Formula & Case & Method & Remark & ¹⁷O quadrupolar coupling constant C_Q [MHz] \\
\hline
amorphous form of InGaZnO$_4$ & O atom (bonded to 1 In and 2 Ga; 3.62 Å from the defect) at interstitial H (charge -1; as H on metal; nearest metals Ga at 1.6 Å, Zn at 2.9 Å, Ga at 3.2 Å, In at 3.2 Å and Ga at 3.3 Å) & HSE06 on r²SCAN geometries & such values missed their lab check; a learned potential made the glass; usually not the lowest form at this charge & 4.93 \\